r2SCAN+rVV10 gives an I atom (bonded to Hf of the surface) of intact adsorbed SiI4 on (-111)-oriented monoclinic HfO2 after surface hydroxylation (2.3 × 10¹⁴ terminal and 2.3 × 10¹⁴ bridging OH groups/cm²) (coverage 0.76 per nm²) (remark: partly dissociated, with a bond stretched by over 18%; at best metastable, as a reacted form is lower) an I–Hf bond length to the surface of 3.11 Å and a vertical distance above the highest heavy atom of the adsorbate-free surface of 1.5 Å.